At the r2SCAN level, an O atom (bonded to 2 Ga and 1 Zn at 1.86 to 2.09 Å) in amorphous GaZnO_x (Ga/Zn = 2/1) (melt-quench model no. 8, without defects) (remark: such values missed their lab check; a learned potential made the glass) shows an oxygen-17 quadrupolar coupling C_Q of 5.63 MHz and an electric-field-gradient (EFG) asymmetry η of 0.79.